Computed values

formula, space group, system, measured, theory, result
chalcopyrite MgGeP₂, -, at a pressure of 6 GPa, "MgGeP2 (sphalerite, F-43m) at ambient pressure: band gap 2.0 eV", OFR2, calculated smallest direct gap 1.253 eV
PtAuPb₂, P3̄m1, -, -, MS2, electronic density of states near the Fermi level (within about 0.2 eV) 0.451 states/eV per atom; mean Fermi velocity ⟨vF⟩ 8.442 10⁵ m/s
Cu5Au5Sn2, P2, at 2.5 GPa, -, HSEsol, calculated band gap 0.00 eV
ZnAg3, Pm-3m, -, -, r2SCAN meta-GGA, calculated band gap 0.00 eV